{"formula": "tantalum nitride (TaN)", "sg": "P-62m, no. 189", "case": "dissolved Zn, rich limits set by the pure elements or spontaneous vacancies, ignoring other compounds", "xc": "PBEsol on r2SCAN geometries", "remark": "the same calculation in r2SCAN missed its lab check; may not be converged with the cell's size; this route is in doubt", "activation energy for Ta-vacancy-mediated diffusion at equilibrium under Ta-rich conditions, referenced to the most stable site [eV]": 7.28, "equilibrium activation energy Q for diffusion via Ta vacancies in the N-rich limit, measured from its lowest-energy site [eV]": 4.59}
{"formula": "TaSi2", "sg": "P6222", "case": "dissolved V, rich limits set by the pure elements or spontaneous vacancies, ignoring other compounds", "xc": "optB86b-vdW on r2SCAN geometries", "remark": "the same calculation in r2SCAN missed its lab check; this route is in doubt", "activation energy for Ta-vacancy-mediated diffusion at equilibrium under Ta-rich conditions, referenced to the most stable site [eV]": 8.42, "equilibrium activation energy Q for diffusion via Ta vacancies in the Si-rich limit, measured from its lowest-energy site [eV]": 7.06}
{"formula": "tantalum carbide (Ta2C)", "sg": "P-3m1, no. 164", "case": "dissolved Na, rich limits set by the pure elements or spontaneous vacancies, ignoring other compounds", "xc": "DFT (r2SCAN)", "remark": "this method missed its lab check", "activation energy for Ta-vacancy-mediated diffusion at equilibrium under Ta-rich conditions, referenced to the most stable site [eV]": 8.24, "equilibrium activation energy Q for diffusion via Ta vacancies in the C-rich limit, measured from its lowest-energy site [eV]": 7.14}